orthorhombic intermetallic Zn2Pd3 (Cmcm), lattice fixed to that of Ti2Pd3 / DFT-r2SCAN / mean distance to the nearest neighbour 2.640 Å / mean distance from the Zn site to its 12 nearest neighbours 2.809 Å
rhombohedral hafnium titanium vanadium nitride (HfTi2V2N5) (R-3m), +1.6% strain along the [0001] axis, no transverse cell relaxation / DFT-r2SCAN / mean distance to the nearest neighbour 2.124 Å / shortest distance from Hf to its first shell of neighbours 2.187 Å / longest distance from Hf to its first shell of neighbours 2.187 Å
orthorhombic barium lead titanium oxide (BaPbTi2O6) (Pmm2), lattice fixed to that of BaPbSn2O6 / DFT-PBEsol / mean distance to the nearest neighbour 2.067 Å / mean distance from the Ti site to its 6 nearest neighbours 2.069 Å
trigonal SeTe2Zn3 (P-3m1), lattice fixed to that of Sn3SeTe2 / DFT-PBEsol / mean distance to the nearest neighbour 3.039 Å / mean distance from the Zn site to its 6 nearest neighbours 3.089 Å
V2SSeTe2 (P3m1), on the lattice of Mo2SSeTe2 / PBE+D3(BJ) / mean distance to the nearest neighbour 2.549 Å / mean distance from the V site to its 6 nearest neighbours 2.561 Å
KLaSn2O6 (P4/mmm), +3% uniaxial strain along [001], other dimensions held / DFT-PBEsol / mean distance to the nearest neighbour 2.209 Å / shortest distance from La to its first shell of neighbours 2.711 Å / longest distance from La to its first shell of neighbours 2.862 Å
trigonal indium aluminum phosphide (InAl2P3) (P3m1), lattice fixed to that of InAl2As3 / DFT-PBEsol / mean distance to the nearest neighbour 2.475 Å / mean distance from the P site to its 4 nearest neighbours 2.519 Å
stannite Cu2HgSnSe4 (I-42m), +0.75% shear strain between [001] and [110] / DFT-PBE / mean distance to the nearest neighbour 2.501 Å / shortest distance from Hg to its first shell of neighbours 2.721 Å / longest distance from Hg to its first shell of neighbours 2.721 Å
CsCl-type MnNi, -4.5% strain along the [111] axis, no transverse cell relaxation / DFT-PBEsol / mean distance to the nearest neighbour 2.377 Å / shortest distance from Ni to its first shell of neighbours 2.377 Å / longest distance from Ni to its first shell of neighbours 2.477 Å
InAl2GaSe6, sheet, +1.2% biaxial strain in its plane / DFT-PBE / mean distance to the nearest neighbour 2.463 Å / height between the outermost atoms 6.191 Å / shortest distance from In to its first shell of neighbours 2.679 Å / longest distance from In to its first shell of neighbours 2.758 Å
orthorhombic AlAsInP (Pmm2), lattice fixed to that of InGaPAs / DFT-PBEsol / mean distance to the nearest neighbour 2.449 Å / mean distance from the Al site to its 4 nearest neighbours 2.428 Å
stannite Ag2S4SnZn, +1.8% [110]/[001] shear strain / DFT-PBE / mean distance to the nearest neighbour 2.435 Å / shortest distance from Sn to its first shell of neighbours 2.454 Å / longest distance from Sn to its first shell of neighbours 2.461 Å
cubic intermetallic LiCu (Pm-3m) / DFT-PBEsol (remark: doubtful) / mean distance to the nearest neighbour 2.528 Å / lattice constant a 2.919 Å / mean distance from the Cu site to its 8 nearest neighbours 2.528 Å
tetragonal lead zirconium titanium oxide (Pb2ZrTiO6) (P4mm), +2.25% strain along the [110] axis, no transverse cell relaxation / DFT-PBE / mean distance to the nearest neighbour 2.049 Å / shortest distance from Zr to its first shell of neighbours 1.962 Å / longest distance from Zr to its first shell of neighbours 2.142 Å
alpha-AlNaO2 (R-3m), +1% strain along the [1-100] axis, no transverse cell relaxation / DFT-PBE / mean distance to the nearest neighbour 2.060 Å / shortest distance from Al to its first shell of neighbours 1.957 Å / longest distance from Al to its first shell of neighbours 1.972 Å
orthorhombic tungsten cobalt silicide (WCoSi) (Pnma), lattice fixed to that of WPdSi / DFT-PBE / mean distance to the nearest neighbour 2.475 Å / mean distance from the Co site to its 4 nearest neighbours 2.397 Å